First-principles data

PET-MAD-S 1.6 (machine-learned potential) gives ordered PbSe0.2Te0.8 (No. 139) a formation energy of -0.54 eV/atom.

PBE predicts that orthorhombic ZrSrO3 (No. 62) has a formation energy of -3.32 eV/atom. Measurements on it find a formation enthalpy of -1767.3 kJ/mol, or -3.6634 eV/atom (298 K).

PET-MAD-S 1.6 (machine-learned potential) predicts that chalcopyrite InCuSe2 (No. 122) has a formation energy of -0.55 eV/atom. When it is measured, the formation enthalpy is -200 kJ/mol.

revPBE predicts that AlGa3N3P (No. 156) (remark: doubtful: it includes the strain energy of another functional's geometry) has a formation energy of -0.28 eV/atom.

rSCAN gives Sn3Rb2CsBr9 (No. 164) (remark: doubtful: it includes the strain energy of another functional's geometry) a formation energy of -1.41 eV/atom.

MACE-MPA-0 (machine-learned potential) gives ScNbCo2Sb2 (R3m) a formation energy of -0.56 eV/atom.

PBE+D3(BJ) gives a 2D form of InTe (No. 160) (1 layer) a formation energy of -0.19 eV/atom.

r2SCAN predicts that a 2D form of ordered GeS0.25Se0.25Te0.5 (No. 6) (1 layer) (remark: doubtful: it includes the strain energy of another functional's geometry) has a formation energy of -0.06 eV/atom.

LDA gives MoTaC2 (No. 187) a formation energy of -0.24 eV/atom.

LDA predicts that ordered PtSi0.25Ge0.75 (No. 107) (remark: doubtful: it includes the strain energy of another functional's geometry) has a formation energy of -0.47 eV/atom.

PET-MAD-S 1.6+D3(BJ) (machine-learned potential) predicts that CdIn2Se4 (Aem2) has a formation energy of -0.71 eV/atom.

rev-vdW-DF2 predicts that a sheet of Si3H (P-3m1) (1 layer) has a formation energy of 0.06 eV/atom.